Simulation summary

According to PBE+D3(BJ), the cadmium zinc chloride CdZnCl₄ (C2/m) (biaxial ε∥ = +2.4%, (100) plane) has a maximum distance from Cd to its first-shell neighbors of 2.666 angstrom and an ε⊥ (normal to the (100) plane) of -2.006 %.
According to DFT (PBE), Nb9Fe4Ge (I4/mcm) has a net spin moment of 0.35 μB per atom.